Simulation summary

When Mg3ZnO4 (space group Cmmm) is calculated with PBEsol, the ⟨ε∞⟩ is 3.592 and the polarization-averaged long-wavelength refractive index is 1.895.

When Bi-site Ge (next to 2 S and 4 Te) in Bi4Sb2STe8 (space group P-1) (sublattice concentration 1/8) is calculated with r2SCAN+rVV10, the a-axis length is 4.274 Å, the lattice parameter b is 10.66 Å, the unit cell dimension c is 11.30 Å, the average nearest-neighbor distance at the 6-coordinate dopant site is 3.038 Å and the ΔV/V (per-atom volumes) is -1.894 %.

When a (110)-oriented film of InP (indium phosphide) (thickness t ≈ 12 Å) is calculated with HSE06@PBE, the E_vac − E_VBM is 5.56 eV.

When the (010) surface of GaAl2P3 (space group Imm2) (thickness t = 11.6 Å) is calculated with PBE, the E_vac − E_CBM is 4.22 eV.

When GeSi3O8 (space group C2/m) is calculated with HSE06@PBE, the theoretical E_gap is 6.06 eV.

When the (11-20) surface of InGaNSb (space group P3m1) (thickness t = 5.8 Å) is calculated with PBEsol (remark: doubtful), the DOS near EF (about ±0.2 eV) is 0.077 states/eV per atom.

We ran PBE on a neutral Pt-site vacancy (6-fold site) in NiPt3Si4 (space group I4mm) (32-atom host supercell, chemical potentials taken from the elemental phases) and found that its defect formation energy is 2.12 eV.

When Pb substituting for Li (site 1 of 2) in Li2TaNbO6 (space group R3) (1 in 8) is calculated with PBE, the average nearest-neighbor distance at the 6-coordinate dopant site is 2.528 Å and the ΔV/V (per-atom volumes) is 13.81 %.

We ran PBEsol on Y3BiO4SeS (space group Amm2) and found that its mass density is 6.371 g/cm3, its mean distance to the closest neighbouring atom is 2.403 Å, its a-axis length is 5.351 Å, its lattice parameter b is 5.345 Å, its unit cell dimension c is 11.86 Å and its average distance between Se and its 20 nearest neighbours is 3.451 Å.

We ran PBE on a neutral As-on-P antisite in In4PAs3 (space group P3m1) (calculated in a cell of 32 atoms) and found that its mean outward NN displacement Δr around the defect is 0.059 Å and its max. displacement of host atoms is 0.075 Å.

When a neutral C-site vacancy in cubic dititanium carbide (24-atom host supercell, C-rich regime) is calculated with PET-OMAD-S (machine-learned potential), the defect formation energy is 3.05 eV.

When a (110) film of MnCoPtNi (about 8 Å thick (on the ordered crystal's own axes)) is calculated with AM05, the theoretical E_gap is 0.00 eV.